{"compound": "wurtzite AlN", "space_group": "P6_3mc", "system": "hafnium-germanium pair (HfAl–GeAl), charge +1, spin 1/2, about C1 symmetry, nucleus: Al with 4 N at 1.88 to 1.90 Å, 5.3 Å from the atom with the most spin", "method": "PBEsol on HSE06 geometries", "remark": "this charge is never the stable one", "²⁷Al quadrupolar coupling constant [MHz]": 2.60, "site spin magnetisation (Voronoi-cell integration) [electrons]": 0.006}
{"compound": "alpha-Al2O3", "system": "gold at the aluminum position (AuAl), charge 0, spin 1, about C3 symmetry, nucleus: Al with 6 O at 1.84 to 1.97 Å, 2.85 Å from the atom with the most spin, mean of 3 alike", "method": "PBEsol on HSE06 geometries", "²⁷Al quadrupolar coupling constant [MHz]": -1.98, "site spin magnetisation (Voronoi-cell integration) [electrons]": -0.002}